## Ba4Mg4AsP3O2 (Amm2)
SevenNet-l3i5 (machine-learned potential) results
ω_max(Γ) of the simulation cell: 298.6 1/cm
mixing energy relative to Ba2Mg2As2O and Ba2Mg2P2O in the I4/mmm structure: -3.092 meV per atom